First-principles data

Compound	Symmetry	System	Theory	Result
B2 NiAl	Pm-3m	-	SCAN	near-Fermi-level density of states (DOS, window half-width ≈ 0.2 eV) 0.400 states/eV per atom; ⟨v<sub>F</sub>⟩ 7.191 10⁵ m/s
GaNi<sub>4</sub>La	P-6m2	-	PBEsol	near-Fermi-level density of states (DOS, window half-width ≈ 0.2 eV) 0.613 states/eV per atom
Al<sub>2</sub>Ru	P4/mmm	-	rev-vdW-DF2	near-Fermi-level density of states (DOS, window half-width ≈ 0.2 eV) 0.352 states/eV per atom; ⟨v<sub>F</sub>⟩ 8.511 10⁵ m/s
VHfO<sub>4</sub>	Cmmm	+2.25% strain along [001], no Poisson relaxation	PBEsol	near-Fermi-level density of states (DOS, window half-width ≈ 0.2 eV) 0.546 states/eV per atom; electron spin polarization in an energy window around E<sub>F</sub> 99.99 %; maximum atom-resolved spin moment 1.026 μ_B; E(ε) − E(0) 7.024 meV per atom; axial stress under uniaxial loading (tensile positive) 9.556 GPa
MoTa<sub>2</sub>C<sub>3</sub>	P-3m1	-	PBE	near-Fermi-level density of states (DOS, window half-width ≈ 0.2 eV) 0.422 states/eV per atom
GeSiCSn	R3m	-	r²SCAN+rVV10	near-Fermi-level density of states (DOS, window half-width ≈ 0.2 eV) 0.336 states/eV per atom; ⟨v<sub>F</sub>⟩ 8.723 10⁵ m/s
purple plague (AuAl2)	Fm-3m	-	PBE	near-Fermi-level density of states (DOS, window half-width ≈ 0.2 eV) 0.306 states/eV per atom; ⟨v<sub>F</sub>⟩ 10.96 10⁵ m/s; orientationally averaged unscreened plasma frequency 7.564 eV; direction-averaged ρλ 10.31 10⁻¹⁶ Ω m²
Ga<sub>2</sub>In<sub>2</sub>SeTe<sub>3</sub>	Pmm2	external pressure of 4.5 GPa	PBE+D3	near-Fermi-level density of states (DOS, window half-width ≈ 0.2 eV) 0.376 states/eV per atom